DFT results

formula  symmetry  functional  remark  electron effective mass m* [m₀]
Mg4HgO5  I4/m  LAK  -  0.32
Ga₂Al₅As₇ (gallium aluminum arsenide)  R3m  DFT-r2SCAN  doubtful  0.34
Zn2SnSiAs3P  P1  DFT (LDA)  -  0.05
lanthanum disilicate (La₂Si₂O₇)  C2/m  r2SCAN+D3(BJ)-ATM  -  0.68
Ga₄H₄S₃Te  P1  rVV10  -  0.30
SrAu₂O₂ (strontium gold oxide)  I4₁/amd  DFT-PBEsol  -  0.11
ordered SrSe₀.₈Te₀.₂  I4/m  r2SCAN+rVV10  doubtful  0.38
Cd₂Al₂Se₅ (cadmium aluminum selenide)  P3̄m1  r2SCAN+D3(BJ)  -  0.16
GaAl2B2N5  Cm  MS1  doubtful  0.42
AsB₅P₃Sb  R3m  DFT (LDA)  doubtful: the gap is so narrow that the bands may be inverted  0.32
Ba₄GeO₈Si  Pmn2₁  DFT-PBEsol  -  0.45
Cd₂Mg₂STe₃  Pmm2  r2SCAN-L  -  0.18